When Na$_{4}$Np$_{3}$S$_{8}$Ti (R$\bar{3}$m) is calculated with r2SCAN, the states at Fermi level with spin-orbit coupling is 0.18 per eV per atom.

We ran r2SCAN+U on potassium lead hexanitronickelate(II) (Fm$\bar{3}$) and found that its computed band gap is 1.89 eV.

We ran r2SCAN on AgPd$_{2}$Sn (Fm$\bar{3}$m) and found that its interband ε2 (3 eV) is 5.8 and its interband ε2 (5 eV) is 5.4.

We ran r2SCAN on Ge$_{2}$O$_{7}$SrTi (C2) and found that its electron density of states mass is 12 m_e, its effective density of conduction states at 300 K is 1e+21 per cm³, its distance to the next conduction band is 0.23 eV, its hole mass is 3.3 m_e, its hole density of states mass is 4.0 m_e and its effective density of valence states at 300 K is 2e+20 per cm³.

We ran r2SCAN+rVV10 shifted to the HSE06 gap on Br$_{3}$CsIn$_{2}$ (Pmc2$_{1}$) and found that its refractive index at long wavelengths is 2.28, its electronic permittivity is 5.19, its refractive index at 589 nm is 2.55, its birefringence at long wavelengths is 0.160, its birefringence at 589 nm is 0.329 and its onset of direct absorption at 1 per μm is 2.33 eV.

When V3GaN (Pm-3m) is calculated with r2SCAN, the states at the Fermi level per eV per atom of its element (V 3d) is 1.04, the states at the Fermi level per eV per atom of its element (Ga 4s) is 0.010, the states at the Fermi level per eV per atom of its element (Ga 4p) is 0.17 and the states at the Fermi level per eV per atom of its element (N 2p) is 0.084.

We ran r2SCAN on Al$_{3}$Ca$_{3}$MnSi$_{2}$ (P$\bar{6}$2m) and found that its interband ε2 (0.5 eV) is 23, its interband ε2 (0.75 eV) is 22, its interband ε2 (1 eV) is 21, its interband ε2 (1.25 eV) is 21, its interband ε2 (1.5 eV) is 24 and its interband ε2 (2 eV) is 19.

When NpV2O6 (C2/m) is calculated with r2SCAN+U shifted to the HSE06 gap, the refractive index at long wavelengths is 2.45, the electronic permittivity is 6.00, the refractive index at 589 nm is 2.69, the birefringence at long wavelengths is 0.347, the birefringence at 589 nm is 0.533 and the onset of direct absorption at 1 per μm is 2.51 eV.